First-principles data

crystal & symmetry & system & observed & theory & remark & calculated VBM–CBM gap [eV] \\
\hline
GeS (germanium(II) sulfide) & #63 & - & GeS (orthorhombic): band gap = 1.6 eV (indirect) & r2SCAN+rVV10 & doubtful: the gap is so narrow that the bands may be crossed or inverted & 0.04 \\
SnInTi & #63 & - & - & HSE12s & - & 0.00 \\
HfMnGe & P-62m & - & - & HSE12s & - & 0.00 \\
Pb2Ge3 & #12 & in the unit cell of Sn2Ge3 & - & SOGGA & - & 0.00 \\